1. Zn4MnMgSe6 (P-6, #174): HSE06 largest local magnetic moment (spin contribution) 4.486 μB
2. Sn4MgSe5 (C2/m, #12), Ge-on-Sn substitution (site 2 of 2), sublattice concentration 1/12: optB88-vdW DOS within ~0.4 eV of E_F 0.049 states/eV per atom
3. Cu3SbS4 (Pmn21, #31), Cr-on-Sb substitution, sublattice concentration 1/4: PBEsol+DMFT long-time d-shell moment in the paramagnet (maximum over sites) 2.237 μB, maximum instantaneous local moment of a d shell 2.830 μB
4. GaZn3Pd4Ba2 (P-4m2, #115), neutral Zn-on-Pd antisite defect (site 3 of 3), 30-atom supercell, referenced to the pure elements: HSE06 (remark: doubtful: it includes the strain energy of another functional's geometry) defect formation enthalpy ΔH_f 1.38 eV
5. Sn2Ge2BSi7 (Cm), far pair: r²SCAN+SOC (remark: doubtful: it includes the strain energy of another functional's geometry) energy change ΔE on forming the pair from isolated defects -0.175 eV
6. Zn8Hg4InCd11S24 (P3m1, #156): HSE06 computed largest spacing between adjacent energy levels near the Fermi level 1.310 eV, computed HOMO-LUMO gap 0.000 eV
7. GdMg3 (Fm-3m, #225): r2SCAN (remark: not the ground state) total magnetic moment per atom 1.86 μ_B/atom
8. Ag (Im-3m): LDA DOS within ~0.4 eV of E_F 0.265 states/eV per atom, elastic stiffness coefficient c11 130.6 GPa, elastic stiffness coefficient c12 136.6 GPa, elastic stiffness coefficient c44 81.02 GPa